First-principles data

With optB88-vdW on rev-vdW-DF2 geometries, we obtain for an ordered monolayer of the thiol C11H24S (R-SH → RS* + H*, R = undecyl, H* on a surface anion) on bare wurtzite ZnO(10-10) (2.98 molecules per nm², 1 per cell) (remark: not checked against measurements) a reaction energy per molecule relative to the uncoated surface and gas-phase molecules (negative = favorable) of -3.16 eV.
Calculations on an O atom (bonded to 2 Zr at 2.14 to 2.18 Å and 2 Hf at 2.18 to 2.19 Å; 2.8 Å from the defect's centre; 4.3 Å into the orthorhombic Hf0.5Zr0.5O2 from the electrode's outer plane that the polarization points towards) at an O vacancy (1.5 Å outside the electrode's outer plane that the polarization points towards) in a stack of orthorhombic Hf0.5Zr0.5O2 between TiN(111) electrodes with 5.6 more O per nm² with LAK ΔSCF on r2SCAN geometries (remark: atoms' shifts narrowly missed their lab check; one small model of the interface; the oxide has a head-to-head domain wall; includes a wider rearrangement of the stack; atoms move off their sites; the oxide's binding energies are probably too high) yield an O 1s BE (vs. E_F, calibrated to one measured line) of 531.67 eV.
With r2SCAN with semicore states, we obtain for an O atom (bonded to 2 In, 1 Ga and 1 Zn at 1.91 to 2.30 Å) in amorphous indium gallium zinc oxide with an atomic ratio of In:Ga:Zn = 2:1:2 (defect-free, melt-quenched sample 7) (remark: such values missed their lab check; a learned potential made the glass) a C_Q (e²qQ/h) of ¹⁷O of 2.82 MHz.
With LAK on r2SCAN geometries, we obtain for InAs (F-43m) with Sc on 3.12% of the In sites (5.6×10²⁰ cm⁻³) (periodic array of neutral dopants, at the undoped r2SCAN+rVV10 lattice, no spin-orbit coupling) (remark: not checked against measurements) a ΔE_VBM (doped minus undoped, host cores aligned) of -0.070 eV, a retained spectral weight at the valence band maximum (VBM) of 95 %, a Sc share of the VB edge of 2.9 %, a shift of the conduction band minimum on doping, referenced to the host atomic cores of 0.086 eV, a CBM spectral weight of 96 % and a Sc character of the CBM of 0.4 %.
With r2SCAN with half a core hole, we obtain for an O atom (neighbours Ga at 1.89 Å (which has 5 O), Ga at 1.92 Å (5 O), Ga at 2.04 Å (5 O)) in amorphous gallium zinc oxide with an atomic Ga:Zn ratio of 5:1 (sample 7, generated by quenching, no defect introduced, smeared by 1 eV, energy axis anchored to the peak position measured for ZnO) (remark: not checked against measurements; a learned potential made the glass) an O K-edge XANES peak height (absolute cross section, peak 1 of 2) of 1.32 Mb and an oxygen K-edge photoabsorption cross section at peak 2 of 2 of 0.98 Mb.
With HISS, we obtain for a Ge substitutional on Zn (GeZn) in zinc-blende ZnS in F-43m (total magnetic moment 1 μB for q = +1 and 0 μB for q = 0) (remark: such values missed their lab check) an E_rel (q = +1, from the q = 0 geometry) of 0.67 eV, a Huang–Rhys factor in charge state +1, starting from the geometry of charge state 0 of 20, an effective vibrational energy ħΩ of the charge +1 state along the +1/0 configuration coordinate of 32 meV, an E_rel (q = 0, from the q = +1 geometry) of 0.75 eV, a Huang–Rhys factor in charge state 0, starting from the geometry of charge state +1 of 23 and an effective vibrational energy ħΩ of the charge 0 state along the +1/0 configuration coordinate of 31 meV.
With HSE06, we obtain for the Sc-Be pair (ScAl–BeAl) in w-aluminium nitride (charge +1, spin 1, about C1 symmetry, nucleus: Al with 4 N at 1.86 to 1.89 Å, 1.89 Å from the atom with the most spin) (remark: the isotropic part lacks core polarization) an isotropic hyperfine parameter a for ²⁷Al of -13.6 MHz and a ²⁷Al dipolar hyperfine coupling b (A_∥ = a_iso + 2b) of 0.45 MHz.
Calculations on chlorine transfer to the surface (Si2Cl6* → SiCl2SiCl3* + Cl*) on tetragonal MoSi2(112) with Si termination and an initial Cl adatom density of 6.5 nm⁻² (lateral cell area: 1.24 nm²) with optB88-vdW//rev-vdW-DF2 (remark: the same calculation in rev-vdW-DF2 missed its lab check on clean surfaces' barriers; the saddle has no imaginary mode on a rigid slab; the surface itself rearranges; the layer rearranges into a higher form than its reference, and a lower one may exist; may include a further rebuilding of the surface; the barrier may be too low, as DFT didn't follow the whole path) yield an E_TS relative to the gas-phase reactant of 1.12 eV.
Calculations on an O atom (bonded to 1 In and 3 Zn; 3.16 Å from the defect) at interstitial H (charge -1; as H on metal; nearest metals In at 1.8 Å, Zn at 2.6 Å, In at 3.1 Å, Zn at 3.1 Å and Zn at 3.1 Å) in amorphous indium zinc oxide with an atomic In:Zn ratio of 1:1 with r2SCAN (remark: not checked against measurements; a learned potential made the glass; usually not the lowest form at this charge; without the cell's charged background, about 0.2 eV higher per unit of positive charge; with the core hole its sign may differ) yield an O 1s XPS binding energy shift (initial-state approximation) referenced to the mean of all O sites in the defect-free film of -0.37 eV and an initial-state O 1s core-level shift (CLS) from the same atom's binding energy in the pristine structure of -0.01 eV.
With r2SCAN, we obtain for the H-Si pair (H(i)–Si(La)) in hexagonal lanthanum(III) oxide (charge state -2) (remark: such values missed their lab check, which had only other elements) an initial-state La 3d core-level binding energy shift relative to the pristine crystal for an atom 5.1 Å from the defect center of -0.38 eV and an initial-state La 3d core-level binding energy shift relative to the pristine crystal for an atom 7.3 Å from the defect center of -0.34 eV.
With HSE06, we obtain for the Ti-Si pair (TiGa–SiGa) in β-gallia in C2/m (charge +1, spin 1/2, on the Ga site with 4 O at a mean 1.84 Å and the Ga site with 6 O at a mean 2.00 Å, about Cs symmetry, nucleus: O with 1 Si at 1.65 Å and 1 Ti at 2.08 Å, 2.08 Å from the atom with the most spin) a smallest-magnitude principal value of the ¹⁷O hyperfine tensor of 1.57 MHz, a ¹⁷O A-tensor eigenvalue of intermediate magnitude of 2.48 MHz, a largest-magnitude principal value of the ¹⁷O hyperfine tensor of 2.68 MHz and a core-polarization contribution to the ¹⁷O isotropic hyperfine coupling constant of -0.80 MHz.
Calculations on the recoil ejection of RuCl from the surface of initially bare Ru(0001), then modified (added Cl: 5.3 per nm²) (kick along the outward normal to the group fragment of 1 Ru and 1 Cl as a whole with ligands that it shared with its neighbours, which has 9 Ru-Ru and 2 Cl-Ru bonds to the surface and whose Ru lies 1.96 Å below the highest atom, 0.76 nm² cell at 0 K, one trajectory after a recoil of 9.321 eV) with r2SCAN molecular dynamics yield a magnetic moment within the fragment of 1 Ru and 1 Cl's atomic spheres (at 153.76 fs) of 3.17 μB, a magnetic moment within the fragment of 1 Ru and 1 Cl's atomic spheres (at 198.42 fs) of 3.14 μB and a magnetic moment within the fragment of 1 Ru and 1 Cl's atomic spheres (at 256.47 fs) of 3.00 μB.
Calculations on cation-codoped polar orthorhombic ZrO2 containing Mg (3.12% of cation sites) and W (3.12% of cation sites) (stress-free boundary conditions, one quasirandom Zr30MgWO64 simulation cell, whole-cell polarization switching that swaps polar and spacer layers) with r2SCAN (remark: not checked against measurements; another path to the same state is lower) yield a ferroelectric switching barrier of 55.4 meV per formula unit.
With PBEsol, we obtain for wurtzite Zn0.67Mg0.33O with 8.33% Li on the cation sublattice compensated by V_O on 4.17% of O sites (σ = 0, Zn28Mg16Li4O46 SQS (one configuration), homogeneous P reversal, wurtzite → h-BN-like → inverted wurtzite) (remark: not checked against measurements) a ferroelectric switching barrier of 44.8 meV per formula unit, an energy of the switched state relative to the initial state, with the dopant sites unchanged of 11.0 meV per formula unit and a c-axis spontaneous polarization, half the polarization change on switching of 74.1 μC/cm².
Calculations on OC(O)CC(O)O* dissociation to OC(O)CCO* + O* at the (100) surface of iridium with rev-vdW-DF2 (remark: not checked against measurements) yield a reaction energy at infinite separation of the adsorbed species of 0.38 eV.
With HSE06+rVV10 on r2SCAN+rVV10 geometries, we obtain for 1T-HfSe2 monolayer, free-standing, with one top-side Se point vacancy and one Nb atom (remark: the same calculation in r2SCAN+rVV10 missed its lab check) a lowest-energy-site energy with respect to an adatom on the pristine monolayer of -0.72 eV.